Computed values

RbLiSn2Te3 (R3m) by r²SCAN+rVV10 → frequency of the softest optical mode at the Brillouin-zone center 43 cm^-1, highest zone-centre phonon wavenumber with the longitudinal-optical (LO) correction 350 cm^-1
LiF (Fm-3m) by r²SCAN+rVV10 → frequency of the softest optical mode at the Brillouin-zone center 331 cm^-1, highest zone-centre phonon wavenumber with the longitudinal-optical (LO) correction 667 cm^-1
palladium monohydride (P63/mmc) by r²SCAN → frequency of the softest optical mode at the Brillouin-zone center -466 cm^-1, highest Γ-point phonon frequency without LO–TO splitting 809 cm^-1
potassium aurate(III) (Pmmm) by r²SCAN+rVV10 → frequency of the softest optical mode at the Brillouin-zone center 100 cm^-1, highest zone-centre phonon wavenumber with the longitudinal-optical (LO) correction 684 cm^-1